DFT results

Task: estimate the transition-state theory on optB88-vdW//r²SCAN+rVV10 result for H2 adsorbed on a full inhibitor layer of 2,2,6,6-tetramethyl-3,5-heptanedione (enol) (bound by Hthd → C11H19O2* + ½ H2; 1.3 per nm²) on bare Cu(111) surface (supercell area 1.48 nm², p_gas = 10 Pa) (remark: r2SCAN+rVV10 missed its lab check on layers' densities and losses).
Answer: lg θeq for molecular adsorption at 250 °C, with no reactions considered -9.0

Task: estimate the RPBE//rev-vdW-DF2 result for cleavage of fluorine from surface-bound SiH2F2, with SiH2F and F both staying adsorbed, on TaSi2(10-12) terminated by silicon.
Answer: Ea from the adsorbed reactant 0.58 eV and Ea,app (from the gas-phase reactant) 0.46 eV

Task: estimate the r²SCAN+rVV10//rev-vdW-DF2 result for SiHF_ad → SiH_ad + F_ad on IrSi (011) (Si-terminated, axes b < a < c) (remark: the same calculation in rev-vdW-DF2 missed its lab check).
Answer: Ea from the adsorbed reactant 0.45 eV

Task: estimate the r²SCAN result for S_Nb at the unstable stacking fault along the 1/2[1-11] slip path on (110) in cubic Nb (Im-3m) (remark: not checked against measurements; a lower structure may be missing).
Answer: ΔE_seg (site adjacent to the fault plane, nearest position, negative = segregation favored) -0.688 eV and Δγ per 1% of sites (dilute random solution estimate) -20.2 mJ/m²

Task: estimate the RPBE//rev-vdW-DF2 result for Mo(111) slab with a N(CH3)2 adsorbate layer (surface cell area 1.2 nm²) (remark: a forced packing, past saturation).
Answer: Ē_f per adsorbate (θ = 6.7 nm⁻², zero of energy: CH4(g), NH3(g), H2(g)) 2.99 eV and Ē_f per adsorbate (θ = 7.5 nm⁻², zero of energy: CH4(g), NH3(g), H2(g)) 3.59 eV

Q: What does ωB97X-D3(BJ) give for gaseous Ru(SiH2Cl)(chd)Cl(CO)2 (chd: 1,3-cyclohexadiene)?
A: The net dipole moment is 7.27 D.

Task: estimate the r²SCAN result for Ru on Al's site in alpha-Al2O3 (R-3c) (net spin 2 μB at charge +1 and 1 μB at charge 0) (remark: such values missed their lab check).
Answer: FWHM at 0 K of the luminescence from electron capture by a centre of charge +1 0.71 eV and free-to-bound emission linewidth at 0 K (hole capture in charge state 0) 0.68 eV

Task: estimate the LAK ΔSCF on r²SCAN geometries result for a Ga atom (neighbours O at 1.86, 1.91, 1.96 and 2.01 Å; H at 1.71 Å; nearest metal Ga at 3.01 Å; 1.71 Å from the defect) at an O vacancy holding one H (charge +1; as H on metal; the missing O was bonded to 2 In and 2 Ga; nearest metals Ga at 1.8 Å, In at 2.1 Å, Ga at 2.3 Å, In at 2.5 Å and In at 3.6 Å) in amorphous InGaZnO4 (cooled at 270 K/ps) (remark: not checked against measurements; a learned potential made the glass; without the cell's charged background, about 0.2 eV higher per unit of positive charge).
Answer: ΔBE(Ga 2p) relative to the Ga mean in the defect-free film 0.37 eV